Simulation summary

r²SCAN+rVV10 predicts that the clean (111) surface of Cu2O following HCl adsorption to a coverage of 2.4 molecules/nm² (in-plane supercell area: 1.24 nm2) (remark: a rebuilt layer, which a real surface needn't reach; from a provisional projection) has a mean ICOHP of the intact back bonds to Cu, O before the modification (surface Cu bonded to 1 Cl of the added atoms) of -1.35 eV and a mean ICOHP of the intact back bonds to Cu, O after the modification (surface Cu bonded to 1 Cl of the added atoms) of -1.15 eV.